Simulation summary

| compound | symmetry | theory | result |
|---|---|---|---|
| SrBe4CdAs4 | P-3m1 | DFT-HSE06 | computed min. direct gap 1.60 eV; crystallographic density Dx 4.98 g/cm³ |
| Mg3WN4 | P-43m | DFT-HSE06 | computed min. direct gap 4.37 eV |
| TeOBrCl3 | P1 | DFT-HSE06 | computed min. direct gap 3.22 eV |
| potassium triborate (KB3O5) | P-42_1m | r2SCAN+rVV10 | computed min. direct gap 6.06 eV |